Simulation summary

Compound, Symmetry, Case, Functional, Surface energy [J/m²]
LaGa₂, P6/mmm, "(112̄0) surface plane, slab thickness = 10.7 Å", PBEsol, 1.36